When a (100) thin film of manganese phosphide (MnP) (~8 Å thick, outermost P replaced by B) is calculated with DFT-PBEsol, the mean nearest-neighbour distance is 2.150 Å, the separation of the outermost nuclei along the surface normal is 5.787 Å and the distance from a substituted site to the nearest host atom in the film is 2.062 Å.
We ran DFT-PBEsol on a (100) thin film of ordered Hf$_{0.5}$Ti$_{0.5}$Si (around 7 Å in thickness, indices relative to the ordered structure's axes, outermost Ti exchanged for Nb) and found that its work function is 4.01 eV.
We ran DFT-PBE on the (11-20) surface of RuCoNi in P3m1 (6.5 Å film) and found that its calculated E$_g$ is 0.00 eV.
We ran DFT (r2SCAN) on the (11$\bar{2}$0) face of AlCu$_2$Ni in R$\bar{3}$m (t$_{film}$ = 3.9 Å) (remark: doubtful: it includes the strain energy of another functional's geometry) and found that its surface energy γ is 1.70 J m-2.
When In$_3$SrLiP$_4$ in P$\bar{4}$3m is calculated with DFT-PBE, the calculated E$_g$ is 0.49 eV.
Experiment gives bulk GeSe2 (P21/c) a band gap of 2.5 eV (crystalline). When the (110) surface of GeSe2 in I-42d (10.7 Å film) is calculated with DFT-PBE, the calculated E$_g$^dir is 1.412 eV.
We ran DFT (r2SCAN) on Al$_2$Ga$_3$InAs$_2$Sb$_4$ in C2 and found that its volume is 22.6 Å³/atom.
We ran LAK on $\mathrm{P_{Si}}$ (site 4 of 5) in ordered Sn$_{0.375}$Si$_{0.625}$ in P3m1 (1 out of 20) (remark: doubtful) and found that its near-Fermi-level density of states (DOS, window half-width ≈ 0.4 eV) is 0.201 states/eV per atom.
When Sb substituting for Si in SmMn2Si2 in I4/mmm (1 in 10) is calculated with DFT-PBEsol, the lattice parameter along the a axis is 3.906 Å, the lattice parameter c is 10.53 Å, the average bond length at the dopant site (5 nearest neighbors) is 2.553 Å and the per-atom volume change ΔV/V$_0$ is 2.742 %.
We ran DFT (LDA) on HfZr2TiO8 in I-4 and found that its volume is 10.6 Å³/atom.
When neutral $\mathrm{V_{Cd}}$ in Cd$_2$NF in R$\bar{3}$m (supercell size: 28 atoms, reference: pure elements) is calculated with PET-MAD-S 1.6 (machine-learned potential), the formation energy E$_f$ is 1.45 eV.
We ran DFT-PBEsol on the (11-20) surface of Cd3Zn2S3Se2 in R3m (6.1 Å film) and found that its surface energy γ is 0.41 J m-2.
When HfC (Fm-3m) is measured, the work function is 3.4 eV. When the (001) surface of rock-salt HfC in Fm-3m (9.2 Å film) is calculated with DFT-PBEsol, the work function is 4.09 eV.
We ran DFT-PBE on $\mathrm{Mo_{Ta}}$ in V$_4$TaHf in F$\bar{4}$3m (1 out of 4) and found that its lattice parameter along the a axis is 7.204 Å, its average bond length at the dopant site (16 nearest neighbors) is 3.016 Å and its per-atom volume change ΔV/V$_0$ is -0.663 %.
We ran PET-MAD-S 1.6 (machine-learned potential) on TaNb2V2N5 in P3m1 and found that its elastic stiffness constant C$_{44}$ is 215.4 GPa and its isotropic Poisson ratio (VRH) is 0.178.
When $\mathrm{As_{Se}}$ (site 1 of 3) in aluminum selenide (Al$_2$Se$_3$) in Cc (1 out of 18) is calculated with PBE+D3(BJ) (remark: doubtful: it includes the strain energy of another functional's geometry), the substitutional energy is 1.86 eV.
When a two-dimensional crystal of ordered In$_{0.5}$Ga$_{0.5}$Se in P$\bar{3}$m1 (N = 2 layers) is calculated with r2SCAN+D3(BJ), the valence band maximum below the vacuum level is 5.73 eV.
We ran PET-OMAD-S (machine-learned potential) on the (11$\bar{2}$0) face of AlInNSb in P3m1 (t$_{film}$ = 5.8 Å) and found that its surface energy γ is 0.39 J m-2.
When the (001) face of indium (In) in I$\bar{4}$3d (t$_{film}$ = 3.9 Å) is calculated with DFT-PBEsol, the near-Fermi-level density of states (DOS, window half-width ≈ 0.2 eV) is 1.016 states/eV per atom.
We ran optB88-vdW on the (11$\bar{2}$0) face of AlIn$_2$NSb$_2$ in P3m1 (t$_{film}$ = 4.1 Å) and found that its electron affinity is 3.56 eV.
We ran rev-vdW-DF2 on ordered Cd$_{0.5}$Zn$_{0.5}$S in P3m1 and found that its volume is 22.9 Å³/atom.
We ran DFT-PBE on the (100) face of ordered TiSi$_{0.5}$Sn$_{0.5}$ in Pmn2$_1$ (t$_{film}$ = 7.6 Å) and found that its near-Fermi-level density of states (DOS, window half-width ≈ 0.2 eV) is 0.788 states/eV per atom.
When the (11-20) surface of MoP in P-6m2 (8.0 Å film) is calculated with DFT-PBEsol, the work function is 4.61 eV.
When the (11$\bar{2}$0) face of ordered In$_{0.6}$Ga$_{0.4}$As in Cm (t$_{film}$ = 6.3 Å) is calculated with WC, the electron affinity is 4.51 eV.